clinopyroxene Ge2InNaO6 was studied in r2SCAN meta-GGA, where its vibrational Helmholtz free energy at 50 K equals 69 meV per atom, its vibrational Helmholtz free energy at 100 K equals 67 meV per atom, its vibrational Helmholtz free energy at 200 K equals 58 meV per atom, its vibrational Helmholtz free energy at 298 K equals 40 meV per atom, its vibrational Helmholtz free energy at 600 K equals -48 meV per atom and its vibrational Helmholtz free energy at 1000 K equals -220 meV per atom.